LDA gives RaAlO6I [P312] a formation energy of -2.22 eV/atom.
r2SCAN+SOC gives Mg3RuGa3Ge2 [P-62m] a formation energy of -0.21 eV/atom.
PBEsol predicts that triclinic Ba$_2$Sr$_2$Ti$_2$Te$_3$Se$_5$ [P1, no. 1] has a formation energy of -1.48 eV/atom.
r2SCAN+D3(BJ)-ATM gives monoclinic ScNbO$_4$ [C2/c, no. 15] (remark: doubtful: it includes the strain energy of another functional's geometry) a formation energy of -3.36 eV/atom.
OFR2 predicts that tetragonal Ti$_4$MoAl [P4/mmm, no. 123] has a formation energy of -0.16 eV/atom.
rSCAN gives trigonal CaMg$_5$P$_4$ [P$\bar{3}$m1, no. 164] a formation energy of -0.97 eV/atom.
HSE06 predicts that monoclinic Sr$_4$AgAu$_3$Bi$_4$ [Cm, no. 8] (remark: doubtful: it includes the strain energy of another functional's geometry) has a formation energy of -0.79 eV/atom.
LDA predicts that tetragonal KCs$_2$F$_3$ [I4/mmm, no. 139] (remark: doubtful: it relaxed to a cell whose proportions differ from the given one's by over 8%) has a formation energy of -2.52 eV/atom.
BEEF-vdW predicts that tetragonal Ag$_4$IrCu [I422, no. 97] has a formation energy of 0.32 eV/atom.
PBEsol gives tetragonal Zr$_4$Te$_3$Se [I4mm, no. 107] a formation energy of -1.01 eV/atom.
r2SCAN+D3(BJ) gives trigonal ScAgTe$_2$ [P$\bar{3}$m1, no. 164] a formation energy of -0.94 eV/atom.
SevenNet-0 (machine-learned potential) predicts that cubic HfGe$_5$N$_8$ [F$\bar{4}$3m, no. 216] has a formation energy of -0.22 eV/atom.